Computed values

rhombohedral ZrScSeS in R3m
functional: r2SCAN meta-GGA
absorptive part of the interband relative permittivity at 3 eV: 4.7
absorptive part of the interband relative permittivity at 5 eV: 6.5